Calculated properties

compound & symmetry & case & theory & Δr(Sc) from the lattice site, q = +3 [angstrom] \\
\hline
alpha-quartz SiO$_2$ & #154 & scandium on the silicon site (Sc$_\text{Si}$) & HSE06 & 2.22 \\